hexagonal InS in P63/mmc, two-dimensional crystal, 2L; HSE06 hybrid DFT; electron affinity: 4.30 eV
trigonal SnPb2SeTe2 in P-3m1, (11-20) surface, thickness t = 8.9 Å; r2SCAN meta-GGA; mean distance to the nearest neighbour: 2.917 Å; distance between the film's outermost nuclei: 6.969 Å; shortest distance between two atoms: 2.871 Å
Al3InAs4 in P-43m; MACE-MPA-0 (machine-learned potential); highest zone-centre vibration of the computed cell: 327.3 cm⁻¹
rhombohedral In5N2P3 in R3m, (11-20) surface, thickness t = 3.9 Å; r2SCAN meta-GGA; mean distance to the nearest neighbour: 2.236 Å; distance between the film's outermost nuclei: 2.934 Å; shortest distance between two atoms: 2.063 Å
B2NP in R3m, neutral B vacancy (next to 3 N and 1 P), 28-atom cell, from the pure elements; r2SCAN meta-GGA (remark: doubtful); formation energy: 1.06 eV
orthorhombic ordered Sn0.25Ge0.25Si0.5O2 in Cmm2, neutral missing Si atom (site 2 of 2), 24-atom supercell, elemental reference states; MACE-MPA-0 (machine-learned potential); formation energy: 13.07 eV
trigonal Hf2TiC3 in P-3m1; GGA-PBE; lattice constant a: 3.223 Å; lattice constant c: 7.859 Å; density: 10.35 g/cm³; mean distance to the nearest neighbour: 2.264 Å; shortest distance between two atoms: 2.229 Å
trigonal Ga2AlAsSb2 in P3m1, Cd on the Al site, 1 out of 4; r2SCAN meta-GGA; lattice constant a: 4.242 Å; lattice constant c: 10.52 Å; mean distance from the doped site to its 4 nearest neighbours: 2.715 Å; change in volume per atom: 0.957 %
B2 VMn, Mo on the Mn site, 25% Mo-doped; r2SCAN meta-GGA (remark: doubtful); density of states within about 0.4 eV of the Fermi level: 0.496 states/eV per atom; spin polarisation near the Fermi level: -14.53 %; net spin moment of the cell: 0.761 μB; largest spin moment on one atom: 2.260 μB
Ti3TaSi8 in Cm, neutral Si vacancy (site 1 of 6), 24-atom cell; GGA-PBEsol; mean outward shift of the defect site's first shell of neighbours: -0.044 Å; largest shift of a host atom: 0.291 Å
orthorhombic HfWO4 in Cmmm, (010) surface, thickness t = 3.5 Å; GGA-PBE; density of states within about 0.2 eV of the Fermi level: 0.484 states/eV per atom
orthorhombic InGa2P2As in Imm2, (100) surface, thickness t = 4.0 Å; PET-OMat-S (machine-learned potential); surface energy: 0.47 J/m2
B11 TiCu, (001) surface, thickness t = 5.8 Å; DFT-LDA; surface energy: 3.29 J/m2
trigonal In6SbAs2P3 in P31m, Pb on the In site (next to 1 As and 3 P), 5.56% Pb-doped; HSE06 hybrid DFT (remark: doubtful); net spin moment of the cell: 1 μB
15R-SiC, neutral missing Si atom (site 2 of 5), 70 atoms per supercell; HSE03; calculated widest gap near the Fermi level: 0.903 eV; calculated gap between filled and empty levels: 0.000 eV; net spin moment of the cell: 2 μB; largest spin moment on one atom: 0.382 μB; vs measured: undoped SiC (15R, R3m): band gap = 3.0 eV (indirect)
orthorhombic MoP2 in Cmc21, (010) surface, thickness t = 22.3 Å; GGA-PBEsol; work function: 4.85 eV